- olivine LiScGeO4: an optimally tuned hybrid (PBE-based) optimally tuned α_SR 30.2 %, spatial spread of the Wannier orbital on which the hybrid functional is tuned 0.96 Å²
- Mg2TiIr3 [Cmmm]: r2SCAN meta-GGA crystal density 12.71 g/cm^3, energy above the convex hull of competing phases -7 meV/atom, cohesive energy per atom 5.63 eV/atom, total density of states (TDOS) at E_F 0.27 per eV per atom
- orthorhombic HfGe [Pnma, no. 62], no spin: r2SCAN meta-GGA formation energy -0.69 eV/atom
- rhombohedral ordered ZnTe0.25Se0.75 [R3m, no. 160]: r2SCAN meta-GGA cell volume per atom 24.1 A^3/atom